DFT results

* P substituting for Al at the coincidence interface of Al3Sc(111) with N-terminated wurtzite AlN(000-1), optimal segregation site, A = 1.16 nm² per solute, coincidence lattice of 4:13 surface meshes, azimuthal rotation 13.9°, AlN strained by 3.2% and 3.2%: r²SCAN (remark: an idealized interface, with no sites tried inside the AlN) closest P-Al separation at the solute atom 2.43 Å, closest P-Sc separation at the solute atom 2.64 Å, phosphorus solute atomic volume from Voronoi analysis 18.0 Å³